Cd<sub>3</sub>S<sub>2</sub>Se in P3m1, neutral S-on-Se antisite defect, vs. pure elements, 24 atoms/cell by PBE -> formation energy -0.06 eV
Zn4TeSe3 in P-43m by mBJ -> calculated widest gap near the Fermi level 2.309 eV, calculated gap between filled and empty levels 2.309 eV
TiVO<sub>4</sub> in Cmmm by PBEsol -> density of states within about 0.4 eV of the Fermi level 0.427 states/eV per atom, spin polarisation near the Fermi level 83.20 %, largest spin moment on one atom 0.894 μB
RbBSe3 in P21/c, (010) surface, 18.4 Å film by revPBE+D3(BJ) -> ionization energy 3.63 eV
WMoSSe<sub>3</sub> in Cm, free-standing 2D crystal, layer number N = 1 by HSE06@PBE (remark: doubtful) -> ionization energy 5.34 eV
SnGeSe2 in Pmc21, sheet, 2 layers by rev-vdW-DF2 -> mean distance to the nearest neighbour 2.634 Å, height between the outermost atoms 8.454 Å, mean spacing of the layers 5.612 Å
zinc-blende GaN in F-43m, (110) surface, 8.1 Å film by PET-OMat-S (machine-learned potential) -> surface energy 1.75 J/m2
Ti2ZrCN2 in I4mm, (110) surface, 4.4 Å film by r²SCAN -> work function 2.61 eV
WMoS<sub>2</sub>Se<sub>2</sub> in P-6m2, neutral Mo vacancy, cell size N<sub>atoms</sub> = 24 by r²SCAN+D3(BJ) (remark: doubtful: the moment doesn't fit the electron count, so bands are partly filled on this k-mesh) -> net spin moment of the cell 2.708 μB, largest spin moment on one atom 0.224 μB
Re<sub>2</sub>Cr in P-3m1, (0001) surface, 6.6 Å thick film by PBE (remark: doubtful) -> mean distance to the nearest neighbour 2.578 Å, distance between the film's outermost nuclei 4.082 Å, shortest distance between two atoms 2.578 Å
ZrTiSi<sub>2</sub> in P2<sub>1</sub>/m, (010) surface, 5.5 Å thick film by PBEsol -> calculated band gap 0.00 eV
CsRbH2 in R-3m, (11-20) surface, 4.4 Å film by WC (remark: doubtful: it includes the strain energy of another functional's geometry) -> surface energy 0.18 J/m2
Ga2CS in R3m by PBEsol -> formation energy -0.03 eV/atom
Mg<sub>2</sub>AlNbO<sub>6</sub> in R3, Na-on-Mg substitution (site 2 of 2), substitution level 1/8 by PBE -> lattice constant a 5.109 Å, lattice constant c 14.14 Å, mean distance from the doped site to its 6 nearest neighbours 2.289 Å, change in volume per atom 1.878 %
face-centered cubic Pt, (111) surface, 20.6 Å thick film by PBE -> surface energy 1.56 J/m2; vs experimental value: Pt (Fm-3m): mean surface energy = 2.28 J/m² (solid at melting point)
BiSbSeTe<sub>2</sub> in P2/m, free-standing 2D crystal, thickness of 2 layers by optB88-vdW -> ionization energy 5.17 eV